Calculated properties

Compound  Symmetry  Functional  Result
HgAl2Te3Se  P1, triclinic  r2SCAN+rVV10  Hg-site V_zz 9.84 ×10²¹ V/m²; (V_xx − V_yy)/V_zz at the Hg site 0.55; unsigned quadrupole coupling constant (QCC) of Hg 92.1 MHz; highest Hg NQR frequency 48.3 MHz
Sc5Mg4Au  P4/mmm  r²SCAN  Au-site V_zz -14.1 ×10²¹ V/m²; (V_xx − V_yy)/V_zz at the Au site 0.00; unsigned quadrupole coupling constant (QCC) of Au 187 MHz; highest Au NQR frequency 93.4 MHz
LaIrGa2Al4  P4/mmm, tetragonal  r²SCAN  Ir-site V_zz 7.52 ×10²¹ V/m²; (V_xx − V_yy)/V_zz at the Ir site 0.00
HfRhIrAl  I-4m2, tetragonal  r²SCAN  Hf-site V_zz -1.07 ×10²¹ V/m²; unsigned quadrupole coupling constant (QCC) of Hf 86.8 MHz; highest Hf NQR frequency 18.6 MHz; Rh-site V_zz 0.69 ×10²¹ V/m²